First-principles data

Crystal; Space group; System; Method; Result
Al3Ga4P3Sb4; R3m; strained +2.25% in shear between [0001] and [1-100]; SevenNet-l3i5 (machine-learned potential); "strain-induced change in total energy 1.000 meV per atom; shear stress component 0.554 GPa"
B3N2P; I-4m2; -0.75% biaxial strain in the (110) plane; PBEsol; "strain-induced change in total energy 1.762 meV per atom; mean in-plane normal stress in the tension-positive convention -4.877 GPa"